DFT results

Compound	System	Theory	Remark	⁷¹Ga C_Q [MHz]	EFG tensor asymmetry
InGaZnO<sub>4</sub> in a low-density amorphous state at 5.53 g/cm³	Ga atom (bonded to 4 O; 3.41 Å from the defect) at interstitial H (charge +1; as a hydroxyl; nearest metals Zn at 2.5 Å, Ga at 2.7 Å, In at 2.8 Å, Zn at 2.9 Å and Zn at 3.0 Å)	r2SCAN	such values missed their lab check; a learned potential made the glass	-27.9	0.31